Task: estimate the PBEsol result for the (110) facet of FeCo4Ge (#12) (12.6-Å-thick slab).
Answer: surface energy σ 2.65 J m-2

Q: What does HSE06 give for the (11-20) facet of BaCdOS (#186) (4.2-Å-thick slab)?
A: The surface energy σ is 0.47 J m-2.

Q: What does PBEsol give for the (10-11) surface of Co3Ge2 (R-3m) (12.5 Å film)?
A: The surface energy σ is 1.79 J m-2.

Q: What does HSE06 give for the (10-10) facet of Rb2LiRhBr6 (#164) (18.9-Å-thick slab)?
A: The surface energy σ is 0.09 J m-2.

Task: estimate the r²SCAN result for the (010) facet of PdAu6In2 (#12) (4.1-Å-thick slab) (remark: doubtful: the cells may differ in a second way, such as a distortion that only some of them made, so their differences needn't come from the stated change).
Answer: surface energy σ 0.94 J m-2

Q: What does BLYP give for the (110) facet of MgSc2Ir (#225) (7.0-Å-thick slab) (remark: doubtful: it includes the strain energy of another functional's geometry)?
A: The surface energy σ is 0.90 J m-2.

Task: estimate the PET-OMat-S (machine-learned potential) result for the (10-10) facet of diniobium carbide (Nb2C) (#164) (5.4-Å-thick slab).
Answer: surface energy σ 2.68 J m-2

Q: What does HSE06 give for the (010) facet of Sr2CaP4 (#43) (8.6-Å-thick slab)?
A: The surface energy σ is 0.52 J m-2.

Q: What does HSE06 give for the (100) facet of Sc5Sb4Se (#71) (8.1-Å-thick slab) (remark: doubtful: it includes the strain energy of another functional's geometry)?
A: The surface energy σ is 1.05 J m-2.

Q: What does PET-OMat-S (machine-learned potential) give for the (110) surface of Pb2Sn4S3Se3 (P2/m) (10.8 Å film)?
A: The surface energy σ is 0.27 J m-2.

Q: What does PBEsol give for the (100) facet of titanium orthosilicate (TiSiO4) (#113) (4.4-Å-thick slab)?
A: The surface energy σ is 0.80 J m-2.

Q: What does PBEsol give for the (10-10) facet of Mg3Y3IrZn2 (#189) (6.2-Å-thick slab)?
A: The surface energy σ is 1.17 J m-2.